Calculated properties

N1 Pd1 V3 [Pm3̄m, #221] / r2SCAN meta-GGA / bulk modulus B 207 GPa
Ba1 Mg1 O7 Si2 Sr1 [P2₁, #4] / r2SCAN meta-GGA / bulk modulus B 92 GPa
MnRuZn2 [I4/mmm] / r2SCAN meta-GGA / bulk modulus B 148 GPa
HfRuIrAl [F-43m] / r2SCAN meta-GGA / bulk modulus B 231 GPa
Co1 Cr3 Ta2 [R3̄m, #166] / r2SCAN meta-GGA / bulk modulus B 237 GPa
Ni1 Pd1 Zn6 [P4/mmm, #123] / r2SCAN meta-GGA / bulk modulus B 133 GPa
Al3 Sc4 Si1 [Pmm2, #25] / r2SCAN meta-GGA / bulk modulus B 80 GPa
Ge1 In1 Pd1 Pt4 [P4/mmm, #123] / r2SCAN meta-GGA / bulk modulus B 201 GPa
Cu1 Eu1 [Pnma, #62] / r2SCAN meta-GGA / bulk modulus B 38 GPa
Hg3 K2 S8 Sn2 [Aea2, #41] / r2SCAN+rVV10 / bulk modulus B 21 GPa
Bi1 Cr1 F6 [R3̄, #148] / r2SCAN+U / bulk modulus B 20 GPa
Au3 Bi4 Gd3 [I4̄3d, #220] / r2SCAN+rVV10 / bulk modulus B 80 GPa
Al4 Au3 La2 Rh1 [P4̄m2, #115] / r2SCAN meta-GGA / bulk modulus B 106 GPa
C22H16Cd2N6O8 [P-1] / r2SCAN+rVV10 / bulk modulus B 22 GPa
Mn1 Nb1 Ta4 [P4/mmm, #123] / r2SCAN meta-GGA / bulk modulus B 210 GPa
CsCl-type TlCl / r2SCAN+rVV10 / bulk modulus B 32 GPa; vs expt.: bulk modulus 23.6 GPa